PBEsol gives rhombohedral Li2Er8H8S9 (No. 166) a surface energy weighted by Wulff facet area fractions of 0.64 J/m², a dominant facet family's share of the equilibrium crystal shape (ECS) area of 61 %, a flatness of the crystal's equilibrium form of 2.88, an elongation of the equilibrium morphology of 1, a sphericity of the Wulff shape of 0.72 and a 5 nm particle formation energy of -1.517 eV atom⁻¹.
r2SCAN gives trigonal ZnBeS2 (No. 156) a cell volume per atom of 17.0 Å³ per atom.